According to DFT-r2SCAN, the CuNiSc (110) surface [Imma, no. 74] (spin polarisation off) has a surface energy of 1.76 J/m².
At the r2SCAN+rVV10 level, the (012) surface of Cu2CdGeTe2S2 [Fmm2] (remark: may be polar) shows a surface energy of 0.51 J/m².
At the DFT-r2SCAN level, the Ga$_2$Ag$_4$Ba (131) surface [Cmmm, no. 65] shows a surface energy of 0.79 J/m².
At the DFT-r2SCAN level, the (10-11) surface of Fe4CoAl2 [R-3m] shows a surface energy of 2.29 J/m².
According to DFT-r2SCAN, the Hf$_6$ZnN$_3$ (100) surface [P2$_1$/m, no. 11] has a surface energy of 1.76 J/m².
According to DFT-r2SCAN, the antifluorite dipotassium monoxide (110) surface [Fm-3m, no. 225] has a surface energy of 0.33 J/m².
According to DFT-r2SCAN, the AlFe$_5$Mn$_2$ (11-23) surface [R-3m, no. 166] (remark: perhaps lowered by a distortion) has a surface energy of 1.98 J/m².
At the DFT-r2SCAN level, the Cu$_{11}$Sb$_3$ (140) surface [Amm2, no. 38] shows a surface energy of 0.72 J/m².